Crystal  Space group  Case  Functional  Theoretical direct band gap [eV]
triclinic ZnScAlSe3Te  No. 1  lattice parameters set to ZnGaAlSe3Te values  GW (G0W0 from r2SCAN)  3.069